Calculated properties

According to r2SCAN+rVV10, antipolar Pbca-ZrO₂ with 6.25% of the host cations replaced by gallium and 6.25% by vanadium (0 GPa, Zr₂₈Ga₂V₂O₆₄ quasirandom supercell, single configuration) has a mean net Bader charge of Ga of 2.02 e, a mean net Bader charge of Zr of 2.69 e, a mean net Bader charge of V of 2.34 e and a mean net Bader charge of O of -1.31 e.

According to r²SCAN, a Zn atom (bonded to 4 O; to 5 O without the defect; 2.43 Å from the defect) at an O vacancy holding two H (charge 0; as two H on metals; the missing O was bonded to 2 In and 2 Zn; nearest metals In at 2.1 Å, Zn at 2.2 Å, Zn at 2.4 Å, In at 2.8 Å and Zn at 3.0 Å) in amorphous In-Zn-O with In:Zn = 1:2 (remark: not checked against measurements; a learned potential made the glass; includes a lasting rearrangement of the glass; with the core hole its sign may differ) has an initial-state Zn 1s binding energy relative to the average for zinc in the defect-free film of 0.18 eV and a change in the atom's initial-state Zn 1s binding energy on introducing the defect of 0.60 eV.

At the r2SCAN with semicore states level, an O atom (bonded to 5 Zn at 1.97 to 2.46 Å) in amorphous In-Zn-O with In:Zn = 1:5 (sample 4, generated by quenching, no defect introduced) (remark: such values missed their lab check; a learned potential made the glass) shows a C_Q (e²qQ/h) of ¹⁷O of 1.81 MHz.

At the r²SCAN level, K diffusion via vacancies in Al₃Ni₂ (No. 164) (substitutional on the Ni site, paired with V_Ni) (remark: not checked against measurements; the host rearranges differently round the pair and the lone vacancy; in the lowest pair an atom of Al has filled the Ni vacancy and left its own site empty) shows an Eb(solute–vacancy), with Eb > 0 for attraction of 2.85 eV.

At the HSE06-D3//r2SCAN+rVV10 level, Mo(CO)₆ adsorbate on a clean GaAs(110) substrate (molecular adsorption, coverage 0.74 nm⁻²) (remark: the same calculation in r2SCAN+rVV10 missed its lab check) shows an adsorption energy E_ads (negative = exothermic) of -0.73 eV.

According to LC-ωPBE + transition-state theory with a kT/h prefactor, a Si dangling bond (backed by three O) near the interface of SiO2 on Si(001) (3.1 Å into the amorphous SiO2 from interface 1, total charge 0, reaction: Si• + HCl → Si-Cl + H) (remark: one path at one site in one model; not checked against measurements) has a log₁₀ of the forward reaction rate (s⁻¹) including zero-point energy at 125 °C of 5.1, a log₁₀ of the forward reaction rate (s⁻¹) including zero-point energy at 400 °C of 8.5, a log10 of the ZPE-corrected reverse rate constant in s⁻¹ at 125 °C of -1.8 and a log10 of the ZPE-corrected reverse rate constant in s⁻¹ at 400 °C of 4.4.

At the r2SCAN+rVV10 level, an isolated slab with 6 metal-atom layers built from bulk non-polar Pbcn Hf₀.₅Zr₀.₅O₂ in the (100) orientation (indexed using lattice parameters 4.9, 5.7 and 5.2 Å, Hf planes alternating with Zr planes, 1 exchange(s) of type O → 2 F per 30 Å² on each of the two surfaces) (remark: the same calculation in HSE06 missed its lab check; the k-mesh can miss a band edge) shows an ionisation potential from the bulk valence band maximum averaged over the two faces of 8.69 eV.

At the r²SCAN level, an O atom (bonded to 3 Ga; 3.43 Å from the defect) at interstitial H (charge -1; as a hydroxyl; nearest metals Ga at 2.5 Å, Ga at 2.8 Å, Ga at 2.8 Å, Ga at 2.8 Å and Zn at 3.2 Å) in amorphous Ga-Zn-O with Ga:Zn = 5:1 (remark: such values missed their lab check; a learned potential made the glass; metals trap two of the electrons) shows a C_Q (e²qQ/h) of ¹⁷O of 3.91 MHz and a quadrupolar asymmetry parameter ηQ of 0.32.

According to PBEsol, Zn_4/β-Si₃N₄(0001) (bare surface) (most stable cluster geometry obtained, surface reaction not included) (remark: the same calculation in r2SCAN+rVV10 missed its lab check; the intact adatom is only metastable; the surface is metastable, as it has a lower form) has a binding energy per atom relative to isolated adatoms (positive = bound) of 0.24 eV and an adatom detachment energy (one atom, final state an isolated adatom) of -0.59 eV.

According to HSE06, the Al-F pair (Al_Si–F_O) in low quartz (SiO₂) (lowest formation energy configuration for each q) (remark: not checked against measurements) has a charge-state +1 relaxation volume, Fermi level pinned to the valence band edge of 10.2 Å3 and a relaxation volume ΔV_rel of the +1 charge state, Fermi energy at the conduction band edge of 27.0 Å3.

At the PBEsol on rescaled r2SCAN geometries level, a self-supporting film (orientation (111), thickness 1.18 nm) of Mo (No. 229) (13-atomic-layer slab, ordered F adsorption on the top side at a coverage of 5.8 × 10¹⁴ atoms/cm², conduction along [101̄] at 300 K) (remark: not checked against measurements) shows a ballistic conductance divided by width (Gb/W) of 6.67 G₀/nm, an area-normalized ballistic conductance of 0.440 ×10¹⁵ S/m², a per-area ballistic conductance ratio (G/A)/(G/A)_bulk of 0.356, a (σ/τ)/(σ/τ)_bulk at equal constant τ of 0.109 and a ballistic conductance ratio G/G_clean (same crystallographic direction) of 0.835.

At the r2SCAN+rVV10 level, a single Mo adatom on monolayer 1T-SnS2 (remark: this method missed its lab check on metal adatoms) shows an adatom binding energy relative to the free atom (negative = bound) of -4.350 eV.

At the HSE06 on r2SCAN geometries level, bulk GaAs (F-43m) in which Ca substitutes for 6.25% of the Ga (N_Ca = 1.4×10²¹ cm⁻³) (neutral dopants on a regular lattice, r2SCAN cell of the dopant-free crystal, SOC off) (remark: not checked against measurements) shows a rigid-band Fermi energy measured downward from the valence band edge of the dopant-free host at matched hole density of 0.354 eV and a Fermi-level DOS of the undoped crystal in the rigid-band approximation (RBA) at the same hole density p of 6.2e+21 per eV per cm³.

According to HSE06, wurtzite GaN with Be on 4.17% of the cation sites and Hf on 4.17% of the cation sites (stress-free, one quasi-random Ga44Be2Hf2N48 cell) (remark: the same calculation in r2SCAN+rVV10 missed its lab check) has a high-frequency dielectric constant perpendicular to the c axis of 5.14 and a high-frequency dielectric constant parallel to the c axis of 5.30.

At the r²SCAN level, NbC (No. 225) ([111] tensile deformation with full transverse and shear relaxation) (remark: past the first instability in r2SCAN) shows an interatomic distance of the most elongated Nb-C neighbor pair at 27.5% strain in tension of 2.393 Å, an interatomic distance of the most elongated Nb-C neighbor pair at 30% strain in tension of 2.409 Å, an interatomic distance of the most elongated Nb-C neighbor pair at 32.5% strain in tension of 2.423 Å, an interatomic distance of the most elongated Nb-C neighbor pair at 35% strain in tension of 2.438 Å, an interatomic distance of the most elongated Nb-C neighbor pair at 37.5% strain in tension of 2.453 Å and an interatomic distance of the most elongated Nb-C neighbor pair at 40% strain in tension of 2.465 Å.

At the LC-ωPBE-D3(BJ)/SMD//B3LYP-D4 level, the aqueous-phase reaction between S(O)₂(OH)(OOH) and SiH₄ forming H₂SO₄ and SiH₃(OH) (1 molar in pure water, molecules treated as undissociated, explicit solvent omitted) (remark: checked against only a few measurements) shows a Gibbs free energy change for the reaction at 25 °C of -438.7 kJ mol⁻¹.

According to HSE06, the Mg-P pair (Mg_Si–P_Si) in 4H-SiC (4H polytype, charge 0, spin 1/2, on the quasi-cubic site of Si and the quasi-cubic site of Si, about C1 symmetry, nucleus: P with 4 C at 1.74 to 1.84 Å, part of the defect, 3.79 Å from the atom with the most spin) (remark: the isotropic part lacks core polarization) has a weakest principal phosphorus-31 hyperfine coupling of -4.30 MHz, a ³¹P principal hyperfine coupling constant (intermediate in magnitude) of -5.73 MHz and a strongest principal phosphorus-31 hyperfine coupling of -5.81 MHz.

According to HSE06 on r2SCAN geometries, an In atom (bonded to 6 O; 3.62 Å from the defect) at interstitial H (charge -1; as a hydroxyl; nearest metals Zn at 2.4 Å, Ga at 2.6 Å, In at 2.7 Å, In at 2.8 Å and Ga at 3.0 Å) in In-Ga-Zn oxide (amorphous, 2:3:1 metal atomic ratio) (remark: such values missed their lab check, which had only other elements; a learned potential made the glass; it may ionize in a larger cell; metals trap two of the electrons, and in HSE06 such forms are almost never as stable as charge +1) has a quadrupole coupling constant C_Q of ¹¹⁵In of -252 MHz.

According to PBEsol with a finer k-mesh on r2SCAN+rVV10 geometries, a shorted capacitor of wurtzite AlN (0001) between Pt(111) electrodes (8 cation planes thick, fcc Pt strained to fit the film, single domain, with 1/3 F added for each outermost cation at its top interface, polarized toward the top interface) (remark: the same calculation in HSE06 missed its lab check; an electrode reconstructed) has an electron Schottky barrier height with polarization pointing away from the interface of 2.94 eV, an n-type SBH (polarization into the interface) of 2.42 eV, an EF − EV at the interface that the polarisation points away from of 1.26 eV and a hole barrier height for polarization directed toward the interface of 1.78 eV.

According to G0W0@ωB97X-D3(BJ)//ωB97X-D3(BJ), gaseous Co(O2CH)2 (name: bis(formato)cobalt) (remark: not checked against measurements) has a BE of occupied level 19 (levels counted from the highest, degeneracies grouped) of 17.1 eV, a BE of occupied level 20 (levels counted from the highest, degeneracies grouped) of 17.5 eV, a BE of occupied level 21 (levels counted from the highest, degeneracies grouped) of 17.7 eV, a BE of occupied level 22 (levels counted from the highest, degeneracies grouped) of 20.9 eV, a BE of occupied level 23 (levels counted from the highest, degeneracies grouped) of 30.9 eV and a BE of occupied level 24 (levels counted from the highest, degeneracies grouped) of 34.1 eV.

At the RPBE ΔSCF on r2SCAN+rVV10 geometries level, a surface Cu atom (bonded to 9 Cu, and to C and Co of the adsorbate; 0.1 Å above the adsorbate-free surface's top heavy atom) beside the adsorbed product of the step CoCp(CO)2 → Co(C5H5)(CO)* + CO* on clean Cu(111) surface (adsorbate coverage of 1.14 per nm²) (remark: its lab check passed, but had no case like this; not fully relaxed in its magnetic state; the product may have lower forms) shows a binding energy of the Cu 2p3/2 photoemission line (zero at the Fermi level, calibrated using one measured line) of 932.96 eV and a Cu 2p3/2 chemical shift referenced to the substrate's own Cu 2p3/2 line of 0.15 eV.

At the r2SCAN+rVV10 level, rutile-type SnO₂(110) with an adsorbed coverage of 6.2 H per nm² on the initially bare surface (surface area of 1.29 nm² per cell) (remark: a rebuilt layer, which a real surface needn't reach; electrons probably enter the slab's conduction band, so it's sensitive to the cell and method; from a provisional projection; sensitive to the slab's thickness) shows a mean H-O ICOHP for added hydrogen bonded to 1 O of -9.29 eV and an average covalent bond order ICOBI between H and O for newly added H bonded to 1 O of 0.79.

According to r²SCAN, Ti5Si3 (P63/mcm) (Mn5Si3-type structure, in tension along [10-10], other stresses relaxed) has an interatomic distance of the most elongated Ti-Si neighbor pair at 12.5% strain in tension of 2.873 Å, an interatomic distance of the most elongated Ti-Si neighbor pair at 15% strain in tension of 2.952 Å and an interatomic distance of the most elongated Ti-Si neighbor pair at 17.5% strain in tension of 3.035 Å.

At the optB88-vdW on rev-vdW-DF2 geometries level, an ordered monolayer of the thiol C6HF5S (R-SH → RS* + ½ H2, R = pentafluorophenyl) on bare Ir(111) surface (molecular coverage 3.93 nm⁻², 2 per periodic cell) (remark: not checked against measurements; a thicker slab probably binds a little more strongly) shows an average reaction energy per adsorbate (uncoated surface and gas as reference, negative = favourable) of -1.84 eV.

According to HSE06, the H-O pair (Hᵢ–Oᵢ) in monoclinic HfO₂ (No. 14) (total magnetization (μB): 1 for q = +2, 0 for q = +1, metastable minimum for q = +2) (remark: the pair isn't bound at some charges; one charge is only metastable; such values missed their lab check) has a relaxation energy in charge state +2, from the equilibrium geometry of charge state +1 of 0.51 eV, an electron–phonon coupling strength (Huang–Rhys factor) in charge state +2, from the geometry of charge state +1 of 13, a ħω_eff, charge state q = +2, along the +2/+1 configuration coordinate of 24 meV and a ħω_eff, charge state q = +1, along the +2/+1 configuration coordinate of 29 meV.

According to ωB97M-V/SMD//B3LYP-D4, the aqueous cleavage of the Ta-O bond of TaO(OH)2-OTaO(OH)2 (a cluster model of Ta2O5) by H3PO4 (2 further explicit waters, etchant at 1 mol/L, a path on which the metal first binds the new group) (remark: this method missed its lab check; a lower path may exist; the metal has fewer neighbors than in many solids, so may react far more easily than its film; the metal may hold too few waters; ωB97M-V's barriers on metals are below measured ones; forms with a further bridge, which can be much lower, were left out) has an activation free energy at 25 °C (largest rise from the reactants or any earlier minimum) of 69.4 kJ mol⁻¹ and a log10 of the reaction rate per bond in 1/s from the Eyring equation at 25 °C with 1 M etchant of 0.6.

At the r²SCAN level, a (V_O + 2F) defect near the interface of HfSiO₄ with the Si(001) substrate (0.4 Å deep in a-HfSiO₄ from interface 1 (top (001) surface of Si)) (remark: one site in one model; shallow levels aren't counted) shows a stable charge state throughout the Si band gap of 0.00 e.

At the DD-r2SCAN level, a Tc-for-Ti substitution in rutile TiO₂ (No. 136) (μ_tot(q = +2) = 1 μB, μ_tot(q = +1) = 2 μB) (remark: depends on the cell's size; the host also self-traps holes; such values missed their lab check) shows a vertical emission energy for radiative hole capture at charge state +1 of 0.52 eV and a vertical absorption energy for exciting a valence band electron to the defect at charge +2 of 2.29 eV.

At the LAK on r2SCAN geometries level, a Zn atom (bonded to 4 O at 1.95 to 2.01 Å) in amorphous Ga-Zn-O with Ga:Zn = 1:1 (sample 5, generated by quenching, no defect introduced) (remark: such values missed their lab check; a learned potential made the glass) shows a zinc-67 quadrupolar coupling C_Q of 33.0 MHz.

According to PBEsol on HSE06 geometries, the Mn-F pair (Mn_Ga–Fᵢ) in alpha-GaN (charge +1, spin 1, about Cs symmetry, nucleus: Ga with 4 N at 1.92 to 1.97 Å, 3.22 Å from the atom with the most spin, mean of 2 alike) (remark: may be spin-contaminated; the isotropic part lacks core polarization) has an A_iso(⁶⁹Ga) of 21.1 MHz and an axial hyperfine coupling constant b of ⁶⁹Ga (with A∥ = a + 2b) of 1.34 MHz.

According to r²SCAN, an O atom (bonded to 1 In and 3 Zn; to 1 In and 2 Zn without the defect; 3.09 Å from the defect) at an O vacancy holding one H (charge +1; as H on metal; the missing O was bonded to 1 In and 3 Zn; nearest metals In at 1.8 Å, Zn at 2.1 Å, Zn at 2.3 Å, Zn at 3.1 Å and Zn at 3.3 Å) in amorphous In-Zn-O with In:Zn = 1:1 (remark: not checked against measurements; a learned potential made the glass; includes a lasting rearrangement of the glass; without the cell's charged background, about 0.2 eV higher per unit of positive charge; with the core hole its sign may differ) has an initial-state O 1s binding energy relative to the average for oxygen in the defect-free film of 0.38 eV and a change in the atom's initial-state O 1s binding energy on introducing the defect of 0.41 eV.

At the HSE06 on r2SCAN+rVV10 geometries level, B3-type AlN with cation-site occupancies of 8.33% Ga and 8.33% La (0 GPa, Al₄₀Ga₄La₄N₄₈ quasirandom supercell, single configuration) (remark: not checked against measurements) shows an energy referenced to the wurtzite polymorph of 48.8 meV per formula unit.